When hexagonal La₃CuGeS₇ in P6₃, No. 173 (absolute temperature 600 K) is calculated with DFT-r2SCAN, the 50% quantile of the κL-weighted phonon frequency distribution is 37 cm⁻¹ and the 90% quantile of the κL-weighted phonon frequency distribution is 74 cm⁻¹.

When tetragonal Zn₂SeS in P4̄m2, No. 115 (absolute temperature 300 K) is calculated with DFT-r2SCAN, the 50% quantile of the κL-weighted phonon frequency distribution is 42 cm⁻¹ and the 90% quantile of the κL-weighted phonon frequency distribution is 87 cm⁻¹.